First-principles data

Q: What does r2SCAN+rVV10 give for CaZnF4(001) [I4_1/a] with a NiGe(001) [Pnma] overlayer?
A: The shortest nearest-neighbour distance across the interface is 1.88 Å and the interfacial dipole is 0.37 eV.

Q: What does HSE06 + spin-orbit coupling give for GaSb/Al0.125Ga0.875Sb on Al0.4375Ga0.5625Sb(001)?
A: The conduction band discontinuity ΔE_c (positive if higher in the second layer) is 0.068 eV, the valence band discontinuity ΔE_v (positive if higher in the first layer) is 0.066 eV, the theoretical E_g(first layer) is 0.542 eV and the theoretical E_g(second layer) is 0.676 eV.